{"formula": "bare tungsten(110)", "case": "reaction [C4H9S]* + ZrCp(NMe2)3 → NMe2* + [C4H9S]Zr(C5H5)(NMe2)2 (ZrCp(NMe2)3 = (cyclopentadienyl)tris(dimethylamido)zirconium) at a full inhibitor layer of butanethiol (bound by BuSH → C4H9S* + ½ H2; 6.1 per nm²), less one molecule per cell,, lateral cell area: 1.48 nm²", "xc": "r²SCAN+rVV10", "remark": "not checked against measurements; from a constrained structure, not a true saddle; the reference layer relaxed to a lower form", "transition-state energy relative to the separated reactants [eV]": 5.66, "activation barrier from the adsorbed state [eV]": 6.30}